First-principles data

At the r²SCAN+rVV10 level, aniline adsorbed on amorphous Ta2O5 with 4.7 OH per nm² (coverage 0.79 per nm², intact) (remark: one small patch, and a learned potential made the glass; the surface is metastable, as it has a lower form) shows a shortest adsorbate–surface N–Ta distance of 2.44 angstrom, a largest change in d(C–N) from the free to the adsorbed molecule of 0.040 angstrom and a largest change in d(N–H) from the free to the adsorbed molecule of 0.011 angstrom.